1. TiCuKSe3 (space group P2_1/m, no. 11): r2SCAN average QTAIM charge of K 0.82 e, average QTAIM charge of Cu 0.35 e, average QTAIM charge of Ti 1.73 e, average QTAIM charge of Se -0.97 e
2. KFe4HC13O13 (space group Cc, no. 9): r²SCAN+rVV10 ΔHf -0.72 eV/atom
3. Ca3Pd4Sb4 (space group Immm): r2SCAN intraband plasma frequency 3.32 eV, rms Fermi velocity ⟨v_F²⟩^(1/2) 4.96 ×10⁵ m/s, product of electrical resistivity ρ and carrier mean free path λ 23.8 ×10⁻¹⁶ Ω m², min. plasma freq. 2.42 eV, plasma frequency along the direction where it is highest 3.79 eV, ρ0λ along the best axis 18.7 ×10⁻¹⁶ Ω m²
4. ZnCoTe3O8 (space group C2): r²SCAN+U separation of the two highest valence bands in the VBM spin channel 0.02 eV
5. GaCu2BS4 (space group I-4, no. 82): r²SCAN + SOC hole-band spin splitting 5 meV, coefficient α of the SOC-induced valence-band spin splitting 0.10 eV Å, conduction-band spin splitting 0.00 meV
6. Ag2RhV2Se6 (space group P-1): r²SCAN shifted to the HSE06 gap n(0) 3.22, electronic contribution to the dielectric constant 10.4, 589 nm refractive index 4.03, Δn(λ → ∞) 0.319, birefringence (λ = 589 nm) 1.141, direct absorption edge (α = 1 μm⁻¹) 1.46 eV
7. IrCa3O6 (space group R-3, no. 148): r2SCAN average electron effective mass 5.80 m_0
8. CuAg3F6 (space group P2_1/c, no. 14): r²SCAN+U net spin moment 0.00 Bohr magnetons per atom
9. C6H34B20N2O2 (space group P-1, no. 2): r²SCAN+rVV10 shifted to the HSE06 gap refractive index at 589 nm in a direction 52° from the b axis 1.73, refractive index n at 37° from [100] (λ = 589 nm) 1.80, refractive index at 589 nm at 42° to the c axis 1.95
10. W2CsO2F9 (space group P2/c, no. 13): r2SCAN calculated min. direct gap (incl. SOC) 4.95 eV
11. Rb4Tl3AgCl8 (space group R-3m): r²SCAN+rVV10 mean Bader atomic volume of rubidium 28.2 Å^3, mean Bader atomic volume of thallium 32.1 Å^3, mean Bader atomic volume of silver 22.7 Å^3, mean Bader atomic volume of chlorine 34.4 Å^3
12. Zn5Rh6Mo (space group Cmmm, no. 65): r2SCAN Rh–Zn nearest-neighbor distance 2.57 Å, Mo–Rh nearest-neighbor distance 2.58 Å
13. Ti4CSb2N (space group P-3m1, no. 164): r2SCAN Ti–N nearest-neighbor distance 2.13 Å, Ti–C nearest-neighbor distance 2.17 Å, Ti–Sb nearest-neighbor distance 2.86 Å
14. C17H18N4S (space group P-1, no. 2): r²SCAN+rVV10 ΔHf 0.01 eV/atom
15. Ga3ZnNi4 (space group P4/mmm, no. 123): r2SCAN CIELAB lightness 70, CIE a* 4, CIELAB b* 2, chroma C* 4
16. PdPaPN (space group P4/nmm, no. 129): r2SCAN zz component of the P electric-field-gradient tensor in its principal axis system 0.71 ×10²¹ V/m², EFG asymmetry parameter η at the P site 0.00, zz component of the N electric-field-gradient tensor in its principal axis system 0.46 ×10²¹ V/m², EFG asymmetry parameter η at the N site 0.00, absolute value of eQV_zz/h at the nitrogen nucleus 0.229 MHz, highest zero-field quadrupole resonance frequency of the N nuclei 0.172 MHz